{"compound": "HfNi3 intermetallic", "space_group": "P6_3/mmc", "system": "(0001)-oriented surface, 10.7 Å film", "method": "PBE", "remark": "doubtful", "density of states within about 0.2 eV of the Fermi energy [states/eV per atom]": 0.454}
{"compound": "rammelsbergite (NiAs2)", "system": "(100)-oriented surface, 9.3 Å film", "method": "LDA", "remark": "doubtful", "density of states within about 0.2 eV of the Fermi energy [states/eV per atom]": 0.306}
{"compound": "BaMn2P2 (barium manganese phosphide)", "system": "film with its surfaces parallel to the (101) planes, about 7 Å thick, with Sb for the outermost P", "method": "RPBE", "density of states within about 0.2 eV of the Fermi energy [states/eV per atom]": 0.726, "spin polarisation in the vicinity of the Fermi level [%]": -25.16, "largest local spin magnetic moment μ_spin [μ_B]": 2.951}
{"compound": "ordered Ta0.5Nb0.5C", "space_group": "P4/mmm", "system": "(110)-oriented surface, 6.7 Å film", "method": "PBE+SOC", "remark": "doubtful", "density of states within about 0.2 eV of the Fermi energy [states/eV per atom]": 0.399}
{"compound": "VWSi4", "space_group": "Cmmm", "system": "(010) surface, 15.6 Å film", "method": "r2SCAN", "density of states within about 0.2 eV of the Fermi energy [states/eV per atom]": 0.500}
{"compound": "ordered Nb0.5Ta0.5Si", "space_group": "Amm2", "system": "(010)-oriented surface, 9.8 Å film", "method": "PBE", "density of states within about 0.2 eV of the Fermi energy [states/eV per atom]": 0.510}
{"compound": "NiCu2Al intermetallic", "space_group": "R-3m", "system": "(11-20)-oriented surface, 5.2 Å film", "method": "PBEsol", "density of states within about 0.2 eV of the Fermi energy [states/eV per atom]": 0.753}
{"compound": "C1 N2 Zr3", "space_group": "P-3m1", "system": "(10-10)-oriented surface, 11.3 Å film", "method": "LDA", "density of states within about 0.2 eV of the Fermi energy [states/eV per atom]": 0.330}
{"compound": "ThPb intermetallic", "space_group": "R-3m", "system": "(11-20)-oriented surface, 7.0 Å film", "method": "r2SCAN", "density of states within about 0.2 eV of the Fermi energy [states/eV per atom]": 0.944}
{"compound": "ordered Ta0.5Nb0.5Tc", "space_group": "Fm-3m", "system": "(110)-oriented surface, 9.0 Å film", "method": "PBEsol", "density of states within about 0.2 eV of the Fermi energy [states/eV per atom]": 0.809}
{"compound": "B19 WIr", "space_group": "Pmma", "system": "(100)-oriented surface, 11.1 Å film", "method": "PBEsol", "density of states within about 0.2 eV of the Fermi energy [states/eV per atom]": 0.707}
{"compound": "L12 AuCu3", "space_group": "Pm-3m", "system": "(111)-oriented surface, 8.6 Å film", "method": "LDA", "density of states within about 0.2 eV of the Fermi energy [states/eV per atom]": 0.256}
{"compound": "RuCuAl4", "space_group": "R-3m", "method": "r2SCAN", "density of states within about 0.2 eV of the Fermi energy [states/eV per atom]": 0.361}
{"compound": "ScTaGe4 (scandium tantalum germanide)", "space_group": "F222", "system": "(110)-oriented surface, 8.9 Å film", "method": "PBE", "density of states within about 0.2 eV of the Fermi energy [states/eV per atom]": 0.505}
{"compound": "Ni3Sn4 intermetallic", "space_group": "C2/m", "method": "PBE", "density of states within about 0.2 eV of the Fermi energy [states/eV per atom]": 0.436}
{"compound": "NbCo3", "space_group": "P63/mmc", "method": "LDA", "density of states within about 0.2 eV of the Fermi energy [states/eV per atom]": 1.037}
{"compound": "Ta", "space_group": "Im-3m", "system": "(110)-oriented surface, 4.7 Å film", "method": "r2SCAN", "density of states within about 0.2 eV of the Fermi energy [states/eV per atom]": 1.510}
{"compound": "WC-type NbN", "system": "(11-20)-oriented surface, 7.3 Å film", "method": "r2SCAN", "density of states within about 0.2 eV of the Fermi energy [states/eV per atom]": 0.507}
{"compound": "Zr2Fe intermetallic", "space_group": "I4/mcm", "system": "(101)-oriented surface, 4.2 Å film", "method": "LDA", "density of states within about 0.2 eV of the Fermi energy [states/eV per atom]": 1.273}
{"compound": "φ-AgIn2", "space_group": "I4/mcm", "system": "(101)-oriented surface, 11.2 Å film", "method": "WC", "remark": "doubtful", "density of states within about 0.2 eV of the Fermi energy [states/eV per atom]": 0.382}
{"compound": "bcc Fe", "space_group": "Im-3m", "system": "(110) surface, 10.0 Å film", "method": "PBE", "density of states within about 0.2 eV of the Fermi energy [states/eV per atom]": 1.189, "spin polarisation in the vicinity of the Fermi level [%]": 12.27, "largest local spin magnetic moment μ_spin [μ_B]": 2.549}
{"compound": "CoNiSi4 (cobalt nickel silicide)", "space_group": "P4/mmm", "system": "(101)-oriented surface, 6.2 Å film", "method": "PBEsol", "remark": "doubtful: the k-mesh, or the interpolation on it, may be too coarse", "density of states within about 0.2 eV of the Fermi energy [states/eV per atom]": 0.222}
{"compound": "Nb5CN4", "space_group": "I4/m", "method": "r2SCAN", "density of states within about 0.2 eV of the Fermi energy [states/eV per atom]": 0.367}
{"compound": "TaWO4", "space_group": "I41md", "system": "(110) surface, 7.4 Å film", "method": "r2SCAN", "density of states within about 0.2 eV of the Fermi energy [states/eV per atom]": 0.197}